crystal  symmetry  method  result
Nb2Ir2GaBi  I-42d  r²SCAN shifted to the HSE06 gap  calculated absorption onset relative to the band gap 0.43 eV; direct-transition absorption onset at α = 10 × 10⁴ cm⁻¹ 1.99 eV; α at 589 nm (direct transitions only) 24 per μm; theoretical maximum power conversion efficiency of a 0.5 μm thick solar cell from direct absorption 20.8 %
Al<sub>7</sub>Cu<sub>5</sub>La  No. 44  r²SCAN  optical dielectric constant (real part, 633 nm) -2.1; absorptive part ε<sub>2</sub> of the complex permittivity for 633 nm light 33
In3Ga2  C2/c  r²SCAN  product of resistivity and electron mean free path along the least favourable axis 14.5 ×10⁻¹⁶ Ω m²
In<sub>5</sub>Co<sub>2</sub>Zr<sub>2</sub>Hf<sub>2</sub>  No. 10  r²SCAN  heat of formation -0.38 eV per atom